Simulation summary

According to HSE06, SrPbMo2O8 in I-4 (+0.8% uniaxial strain along [001]) has a computed smallest direct gap of 4.741 eV, an energy relative to the unstrained cell of 0.140 meV/atom and a uniaxial stress, positive in tension of 0.571 GPa. At the GW (G0W0 from HSE06) level, ordered GeSe0.5Te0.5 in Pmn2_1, no. 31 ((010)-plane biaxial strain: +2.4%, cell clamped out of plane) shows a computed smallest direct gap of 1.201 eV. At the HSE06+D3 level, C6H6N2O4S in Cc, no. 9 (+2.25% [001]/[010] shear strain) shows a computed smallest direct gap of 3.915 eV, an energy relative to the unstrained cell of 0.051 meV/atom and a shear stress of 0.076 GPa. According to HSE06, Hg4Mg2SSe5 in P3m1, no. 156 has a computed smallest direct gap of 0.450 eV. At the HSE12s level, Lu4AgLi3Se8 in P-3m1, no. 164 shows a computed smallest direct gap of 2.095 eV. At the GW (G0W0 from HSE06) level, Bi2MoO6 in I-42m shows a computed smallest direct gap of 4.190 eV. According to DD-PBE0, C6F6 in P2_1/c, no. 14 has a computed smallest direct gap of 7.009 eV. According to PBE0, AgCs2SbF6 in Fm-3m, no. 225 (at the lattice parameters of Cs2KSbF6) has a computed smallest direct gap of 4.960 eV and a median energy of the optical transitions of 11.88 eV. At the revM06 level, potassium hexachlorocadmate in R-3c, no. 167 (-3% (0001) biaxial strain) shows a computed smallest direct gap of 7.097 eV. According to DD-r2SCANH, Li2TlAsS4 in I-42m has a computed smallest direct gap of 2.893 eV and a median energy of the optical transitions of 7.138 eV. According to evGW@r2SCAN, La3Li3Sb4 in I-43d has a computed smallest direct gap of 0.454 eV. At the HSE06+D3 level, AsNS2Cl6 in Immm, no. 71 (at the lattice parameters of SbNS2Cl6) shows a computed smallest direct gap of 2.443 eV and a hole mass (harmonic mean over directions) of 1.926 m_e.